Simulation summary

| crystal | case | method | remark | result |
|---|---|---|---|---|
| cluster of 4 molybdenum atoms on the (101) face of α-cristobalite SiO2 bearing 4.9 NH2 groups per square nanometer | most stable configuration found, no reaction with the surface | rev-vdW-DF2 | the same calculation in r2SCAN+rVV10 missed its lab check; may include a change of the surface itself; rests on an intact structure that is metastable against reacting with the surface; the surface is metastable, as it has a lower form | dissociation energy for loss of one atom as an isolated adatom 4.54 eV |
| amorphous In-Ga oxide (In:Ga = 2:1) | O atom (bonded to 3 In and 1 Ga; 3.03 Å from the defect) at interstitial H (charge +1; as a hydroxyl; nearest metals Ga at 2.5 Å, Ga at 2.6 Å, Ga at 2.6 Å, In at 2.8 Å and In at 2.9 Å) | LAK on r2SCAN geometries | such values missed their lab check; a learned potential made the glass | C_Q(¹⁷O) -2.75 MHz |